* tetragonal CaO3Ti perovskite, +0.8% uniaxial strain along [100]: evGW@r2SCAN calculated E_gap 4.94 eV; vs experiment: unstrained CaO3Ti (Pnma): band gap = 3.6 eV (approximate)
* Co2HfSn in P4/mmm: DFT-r2SCAN calculated E_gap 0.00 eV